r2SCAN+rVV10 predicts that YRbS₂ (P-3m1) has a mass density of 3.63 g/cc, an energy relative to competing phases of 45 meV per atom and an energy of cohesion of 4.97 eV/atom.
r²SCAN predicts that Y2BiO4I (P4/mmm) has a mass density of 6.34 g/cc, an energy relative to competing phases of 266 meV per atom and an energy of cohesion of 5.44 eV/atom.